DFT results

LAK run on monoclinic Ga₂BAlN₃As [Pm, monoclinic] (remark: doubtful: it includes the strain energy of another functional's geometry) finished: enthalpy of formation = -0.62 eV atom⁻¹